First-principles data

compound & symmetry & case & method & specific surface energy [J m⁻²] \\
\hline
TiTaAuN & P$\bar{3}$m1 & (0001)-oriented surface & PBEsol & 1.13 \\